Computed values

When the reaction Ru(CH2CHCHCH2)(PhEt)* → Ru(CH2CHCHCH2)* + PhEt* on Ru(0001) precovered with 7.5 H per nm² (1.59 nm² cell, PhEt: ethylbenzene) is calculated with harmonic transition-state theory on r²SCAN+rVV10//rev-vdW-DF2 (remark: the same calculation in rev-vdW-DF2 missed its lab check on clean surfaces' barriers; a bond is so stretched that an adsorbate may be little more than its pieces; may be too fast, as any rise to the separated fragments isn't counted), the log₁₀ of the forward rate constant k_f (s⁻¹) at 200 °C is 12.6, the log₁₀ of the forward rate constant k_f (s⁻¹) at 300 °C is 12.6 and the log₁₀ of the forward rate constant k_f (s⁻¹) at 400 °C is 12.7.
When HI* → H* + I* on PF₃-precovered Rh(111) (3.0 PF₃/nm²) (1.01 nm² cell) is calculated with harmonic transition-state theory on r²SCAN+rVV10//rev-vdW-DF2 (remark: the same calculation in rev-vdW-DF2 missed its lab check on clean surfaces' barriers; the saddle is mainly another motion than the bond's breaking; the slab's lower magnetic state isn't used), the log₁₀ of the forward rate constant k_f (s⁻¹) at 200 °C is 12.3, the log₁₀ of the forward rate constant k_f (s⁻¹) at 300 °C is 12.5, the log₁₀ of the forward rate constant k_f (s⁻¹) at 400 °C is 12.6 and the 300 °C reverse rate constant per site at unit coverages, log10(k/s⁻¹) is -5.1.
We ran harmonic transition-state theory on RPBE//rev-vdW-DF2 on CH₂CHCHC(ads) → CHCHCHC(ads) + H(ads) on the Ir(100) surface and found that its log₁₀ of the forward rate constant k_f (s⁻¹) at 200 °C is 10.7, its log₁₀ of the forward rate constant k_f (s⁻¹) at 300 °C is 11.1, its log₁₀ of the forward rate constant k_f (s⁻¹) at 400 °C is 11.4 and its 300 °C reverse rate constant per site at unit coverages, log10(k/s⁻¹) is 7.4.
We ran harmonic transition-state theory on r²SCAN+rVV10//rev-vdW-DF2 on CH₃OH* dissociation to CH₂OH* + H* on (CH₃)₃CN/Mo(321) with 3.0 (CH₃)₃CN species/nm² (1.67 nm² cell) (remark: the same calculation in rev-vdW-DF2 missed its lab check on clean surfaces' barriers; the layer has a lower arrangement that the search missed; the layer rearranges into a higher form than its reference, and a lower one may exist; the search may have missed a lower arrangement of the layer) and found that its log₁₀ of the forward rate constant k_f (s⁻¹) at 200 °C is 4.6, its log₁₀ of the forward rate constant k_f (s⁻¹) at 300 °C is 6.0, its log₁₀ of the forward rate constant k_f (s⁻¹) at 400 °C is 7.0 and its 300 °C reverse rate constant per site at unit coverages, log10(k/s⁻¹) is -3.0.
When the reaction Hf(NH2)F4* + H* → Hf(NH2)F3* + HF* on Hf/N-terminated HfN(100) is calculated with harmonic transition-state theory on r²SCAN+rVV10//rev-vdW-DF2 (remark: the same calculation in rev-vdW-DF2 missed its lab check on barriers; a much lower path may exist; the path's real top is probably higher; probably too high; only an estimate, as no saddle converged; a reactant or product has no intact minimum), the log10 of the forward rate constant in site⁻¹ s⁻¹ at 200 °C and unit coverages is -36.1, the log10 of the forward rate constant in site⁻¹ s⁻¹ at 300 °C and unit coverages is -27.4 and the log10 of the forward rate constant in site⁻¹ s⁻¹ at 400 °C and unit coverages is -21.3.
We ran harmonic transition-state theory on optB88-vdW//rev-vdW-DF2 on the reaction Co(CO)₃(NO)* → Co(CO)₂(NO)* + CO* on Si-terminated CoSi₂(111) whose surface already holds 3.6 CO per nm² (1.12 nm² cell) (remark: the same calculation in rev-vdW-DF2 missed its lab check on clean surfaces' barriers; may be too fast, as any rise to the separated fragments isn't counted) and found that its log₁₀ of the forward rate constant k_f (s⁻¹) at 200 °C is 7.7, its log₁₀ of the forward rate constant k_f (s⁻¹) at 300 °C is 8.6 and its log₁₀ of the forward rate constant k_f (s⁻¹) at 400 °C is 9.3.
We ran harmonic transition-state theory on RPBE//rev-vdW-DF2 on the surface step Co(CH₂CHCH₂)(CO)₃(ads) → Co(CO)₃(ads) + CH₂CHCH₂(ads) on Co/Si-terminated CoSi(100) with a preadsorbed I coverage of 5.1 nm⁻² (1.56 nm² cell) (remark: may be too fast, as any rise to the separated fragments isn't counted; the reactant is unbound in this method, so this means little) and found that its log₁₀ of the forward rate constant k_f (s⁻¹) at 200 °C is -18.8, its log₁₀ of the forward rate constant k_f (s⁻¹) at 300 °C is -13.7 and its log₁₀ of the forward rate constant k_f (s⁻¹) at 400 °C is -10.1.
We ran harmonic transition-state theory on optB88-vdW//rev-vdW-DF2 on the reaction AlClI2* → AlI2* + Cl* on Al-terminated D023-ZrAl3(110) (remark: the same calculation in rev-vdW-DF2 missed its lab check on barriers) and found that its log₁₀ of the forward rate constant k_f (s⁻¹) at 200 °C is 11.7, its log₁₀ of the forward rate constant k_f (s⁻¹) at 300 °C is 11.9, its log₁₀ of the forward rate constant k_f (s⁻¹) at 400 °C is 12.0, its 300 °C reverse rate constant per site at unit coverages, log10(k/s⁻¹) is 11.0 and its log₁₀ of the surface reaction probability per collision from the gas phase at 300 °C is 0.0.
We ran harmonic transition-state theory on RPBE//rev-vdW-DF2 on the bond scission of adsorbed Ni(PF₃)₃ that gives Ni(PF₃)₂* and PF₃* on the Al-terminated (100) surface of NiAl (remark: only an estimate, as no saddle converged) and found that its log₁₀ of the forward rate constant k_f (s⁻¹) at 200 °C is 6.4, its log₁₀ of the forward rate constant k_f (s⁻¹) at 300 °C is 7.8, its log₁₀ of the forward rate constant k_f (s⁻¹) at 400 °C is 8.7 and its 300 °C reverse rate constant per site at unit coverages, log10(k/s⁻¹) is -12.7.
We ran harmonic transition-state theory on RPBE//rev-vdW-DF2 on MoO₂I₂(ads) → MoOI₂(ads) + O(ads) on tetragonal MoSi₂(110) (Mo/Si termination) (remark: it probably has a faster way to split; no saddle, as the path falls straight to the products) and found that its log₁₀ of the forward rate constant k_f (s⁻¹) at 200 °C is 10.8, its log₁₀ of the forward rate constant k_f (s⁻¹) at 300 °C is 11.0, its log₁₀ of the forward rate constant k_f (s⁻¹) at 400 °C is 11.1, its 300 °C reverse rate constant per site at unit coverages, log10(k/s⁻¹) is 10.0 and its log₁₀ of the surface reaction probability per collision from the gas phase at 300 °C is 0.0.